MnRuCoGa (F$\bar{4}$3m, No. 216) | r²SCAN | average DOS within approximately ±0.4 eV of the Fermi level: 0.822 states/eV per atom | near-E$_{F}$ spin polarization: 57.42 % | maximum local spin moment: 3.039 μB
In$_{4}$GaAlSb$_{6}$ (C2, No. 5), point defect $\mathrm{Sn_{In}}$ (site 1 of 4), on 1 of 12 sublattice sites | HSE06 | average DOS within approximately ±0.4 eV of the Fermi level: 0.356 states/eV per atom
TlCO2H (Pnna), (001) face, t_film = 11.7 Å | GAM | calculated minimum direct band gap: 3.024 eV
Cr3TeSe8 (P-3m1) | HSE06 | calculated VBM–CBM gap: 0.00 eV
lanthanum vanadium trioxide (LaVO$_{3}$), film with its surfaces parallel to the (100) planes, approximately 8 Å thick, with S on the outermost O sites | HSE06 | maximum local spin moment: 1.599 μB
Ti3In2Se6 (C2/m) | r²SCAN | minimum atomic pair distance r$_{min}$: 2.575 Å
silicon(IV) selenide (SiSe$_{2}$) (P$\bar{4}$m2, No. 115), ultrathin sheet, thickness of 3 layers | r2SCAN+D3(BJ) | calculated minimum direct band gap: 1.532 eV
Li2AgAsS4 (I-42m), (100) surface, 13.9 Å film | r²SCAN | VBM depth below vacuum: 6.05 eV
InGaP2 (Cm), Sn substituting for In (site 1 of 2), 25% Sn | r²SCAN | lattice parameter along the a axis: 13.23 Å | b: 4.004 Å | unit-cell parameter c: 7.088 Å | mean distance between the dopant and its 4 nearest neighbours: 2.583 Å | per-atom volume change ΔV/V$_{0}$: 1.166 %
ordered Hf$_{0.2}$Ti$_{0.8}$S$_{2}$ (P$\bar{3}$m1, No. 164) | HISS | calculated widest DOS gap near the Fermi level E$_{F}$: 1.173 eV | calculated HOMO-LUMO energy gap ΔE$_{HL}$: 1.173 eV
(010) HfNb$_{11}$ surface (Cmmm, No. 65), 20.9 Å thick film | AM05 | calculated VBM–CBM gap: 0.00 eV
Ta4NbC4 (I4/m) | PBEsol | bulk modulus B$_{0}$: 288 GPa
Mn$_{9}$Fe$_{3}$Co$_{2}$Ge$_{2}$ (Pm, No. 6) | MACE-MPA-0 (machine-learned potential) | transverse elastic wave velocity in the polycrystal: 2.759 km s⁻¹ | elastic-constant Debye temperature T$_{D}$: 401.9 K
Ir$_{2}$PtNiAl$_{4}$ (P4mm, No. 99) | r²SCAN | average DOS within approximately ±0.4 eV of the Fermi level: 0.271 states/eV per atom
ordered Sn$_{0.4}$Si$_{0.2}$Ge$_{0.4}$ (C2/m, No. 12) | r²SCAN | average DOS within approximately ±0.2 eV of the Fermi level: 0.474 states/eV per atom
Sc8Se3S4 (C2/m), N substituting for S (site 3 of 3), 1 in 8 | r²SCAN | substitutional energy: 0.84 eV